Calculated properties

crystal; space group; functional; shear modulus G [GPa]; Young's modulus of elasticity [GPa]
caesium ozonide; P21/c, #14; r2SCAN+U; 7; 18